Calculated properties

Crystal, Symmetry, Functional, High-frequency relative permittivity, Wavenumber of the lowest optical phonon at the Γ point [cm-1], Highest Γ-point phonon frequency including LO–TO splitting [cm-1]
orthorhombic KNb3O8 (potassium triniobate), "Pmmn, #59", HSE06 hybrid DFT, 3.51, 55, 1026
monoclinic CdV2O6 (cadmium metavanadate), "C2/m, #12", HSE06 hybrid DFT, 3.75, 89, 1097